DFT results

Task: estimate the DFT-r2SCAN result for KBaPuO₄ (I4mm).
Answer: E_form -2.87 eV/atom

Q: What does r2SCAN+rVV10 give for MnPt₃Se₈ (R3̄m)?
A: The density of states effective mass for electrons is 0.57 m_e, the conduction-band effective DOS at 300 K is 1.1e+19 cm⁻³, the gap to the next-higher conduction band in the same spin channel is 0.17 eV, the hole effective mass mh* is 0.91 m_e, the density of states effective mass of holes is 2.5 m_e and the Nv at 300 K is 9.9e+19 cm⁻³.

Q: What does DFT-HSE06 give for C₃H₆N₄O₃ (C2/c)?
A: The computed E_gap is 5.88 eV.

Q: What does DFT-r2SCAN give for Rb₃EuSb₂O₆ (P3̄m1)?
A: The mh* (ab plane) is 3.7 m_e and the effective mass of holes in the c direction is 6.5 m_e.

Task: estimate the DFT-r2SCAN result for ZnIn₃Ga₃Ge₂ (P6̄2m).
Answer: zz component of the Zn electric-field-gradient tensor in its principal axis system -0.33 ×10²¹ V/m², EFG asymmetry (Zn) 0.00, absolute value of the nuclear quadrupole coupling constant of zinc 0.973 MHz, highest pure quadrupole resonance frequency of zinc 0.292 MHz, zz component of the In electric-field-gradient tensor in its principal axis system 2.85 ×10²¹ V/m² and EFG asymmetry (In) 0.82

Task: estimate the r2SCAN+U result for Li₄Fe₃V₃W₂O₁₆ (P1).
Answer: E_form -2.19 eV/atom

Task: estimate the DFT-r2SCAN result for SrCu₄Ga₆ (P6̄m2).
Answer: unscreened plasma frequency 4.99 eV, rms Fermi velocity ⟨v_F²⟩^(1/2) 7.61 ×10⁵ m/s, ρ0 × λ 16.6 ×10⁻¹⁶ Ω m², minimum plasma frequency 4.48 eV, maximum plasma frequency 5.89 eV and resistivity × MFP along the best axis 12.9 ×10⁻¹⁶ Ω m²

Task: estimate the DFT-r2SCAN result for Ba₆Pt₂S (R3̄).
Answer: bulk modulus 16 GPa